Simulation summary

(110) face of silicon capped with hydrogen atoms, reaction SiCl4(g) + H* → SiCl3* + HCl(g) (exchange with a surface group; the two bonds swap partners) at a surface Si atom, periodic surface cell, 1.25 nm² by ωB97M-V//r2SCAN+rVV10 (remark: not checked against measurements) → pre-reaction adsorption energy, negative when bound -0.36 eV, energy change on going from the separated reactants to the separated products 0.73 eV, E_rxn with the gaseous product still adsorbed, relative to the separated reactants 0.50 eV, desorption energy of the gaseous product 0.23 eV